Computed values

[r²SCAN+U] bonshtedtite (sodium iron carbonophosphate): E_hull = 0.0 meV atom⁻¹, density = 3.07 g/cm3; vs observed: density = 3.05 g/cm³ (bonshtedtite, X-ray cell)
[r²SCAN + spin-orbit coupling] Sc2O2(SeO3) (space group P21/c), electrons: S (300 K, doping 1e+18 cm⁻³) = -608 μV/K, S (300 K, doping 1e+19 cm⁻³) = -411 μV/K, S (300 K, doping 1e+20 cm⁻³) = -221 μV/K, S (300 K, doping 1e+21 cm⁻³) = -69 μV/K
[r²SCAN + spin-orbit coupling] tetragonal Bi1 Ga1 Ni2 Zr2 (space group I4̄2d), electron carriers (remark: The undoped crystal's own electrons and holes change the coefficient by 10 μV/K or more up to 10¹⁸ per cm³ at 600 K and up to 10¹⁹ at 900 K, and the second set's often at heavier doping and lower temperature too. Those values hang on the gap, and on giving electrons and holes the same relaxation time. HSE06 gives these bands a gap of 0.60 eV): S (600 K, doping 1e+18 cm⁻³) = -486 μV/K, S (600 K, doping 1e+19 cm⁻³) = -456 μV/K, S (600 K, doping 1e+20 cm⁻³) = -265 μV/K, S (600 K, doping 1e+21 cm⁻³) = -99 μV/K
[r²SCAN] tetragonal As2 La1 O8 Y1 (space group I4̄): r.m.s. amplitude of thermal vibration of O along the c-axis at T = 298 K = 0.086 Å, √⟨u_⊥c²⟩ of O at 298 K = 0.084 Å
[r²SCAN] trigonal Ba1 Ca2 Mg1 O8 Si2 (space group P3̄): barium phonon band centre = 103 1/cm, calcium phonon band centre = 211 1/cm, magnesium phonon band centre = 338 1/cm, silicon phonon band centre = 595 1/cm, oxygen phonon band centre = 457 1/cm
[r²SCAN] orthorhombic B2 S4 Sr1 (space group Cccm), at 600 K: median group velocity vg of the heat carriers in the most thermally resistive direction = 2.2 km s⁻¹, median τph (heat carriers, lowest-κ direction) = 7.4 ps
[r²SCAN] monoclinic La1 O9 V3 (space group P2₁/m): optical dielectric constant = 4.30, ionic permittivity = 9.65, index of refraction = 2.07, birefringence δ = 0.164, sub-gap reflectivity R = 0.122, electronic polarizability volume = 21.6 Å³ per formula unit
[r²SCAN+rVV10 and r²SCAN] Sr5CaS6 (space group C2/m): Frohlich coupling strength for holes = 2.31, polaronic binding energy of a hole = 88 meV, effective mass of the hole polaron = 1.5 m_e, effective LO phonon energy ħω_LO = 37 meV
[HSE06] cubic Cs2 Er1 F6 Na1 (space group Fm3̄m): optical dielectric constant = 2.18, index of refraction = 1.48, birefringence δ = 0.000, sub-gap reflectivity R = 0.037, electronic polarizability volume = 12.2 Å³ per formula unit
[r²SCAN] trigonal S6 V5 (space group P3̄1c): one-dimensional rms displacement of V atoms at 0 K = 0.043 Å, one-dimensional rms displacement of S atoms at 0 K = 0.046 Å
[r²SCAN] orthorhombic Ca2 S3 Sr1 (space group Immm): largest ωLO among the polar modes = 333 1/cm
[r²SCAN] Ca2Hf3S8 (space group C2/m): one-dimensional rms displacement of Ca atoms at 298 K = 0.108 Å, one-dimensional rms displacement of Hf atoms at 298 K = 0.095 Å, one-dimensional rms displacement of S atoms at 298 K = 0.100 Å
[r²SCAN+U] monoclinic O4 Ta1 V1 (space group P2₁/c), at 600 K: lattice contribution to the thermal conductivity parallel to a = 4.4 W/m·K, lattice thermal conductivity κl in the b direction = 5.1 W/m·K, lattice thermal conductivity along the c axis = 6.8 W/m·K
[r²SCAN + spin-orbit coupling] monoclinic Ga4 O8 Si1 (space group C2/m), p-type carriers (remark: The holes are so heavy that they may hop rather than move in bands, which the calculation assumes): largest ratio of power factor to scattering time at room temperature = 8.3 ×10¹⁰ W/(m K² s), largest ratio of power factor to scattering time at 600 K = 13 ×10¹⁰ W/(m K² s), largest ratio of power factor to scattering time at 900 K = 16 ×10¹⁰ W/(m K² s)
[HSE06 + spin-orbit coupling] triclinic O14 P4 Rh2 Sr1 (space group P1̄), p-type carriers: S (600 K, doping 1e+18 cm⁻³) = 738 μV/K, S (600 K, doping 1e+19 cm⁻³) = 539 μV/K, S (600 K, doping 1e+20 cm⁻³) = 341 μV/K, S (600 K, doping 1e+21 cm⁻³) = 145 μV/K
[r²SCAN] Ba2LaO3 (space group Immm): mean phonon frequency = 181 1/cm, Debye temperature from the mean phonon frequency = 348 K, maximum phonon gap width Δω_max = 0 1/cm, E_ZPE = 33.7 meV atom⁻¹, specific heat at constant volume at 298 K = 0.301 J/g·K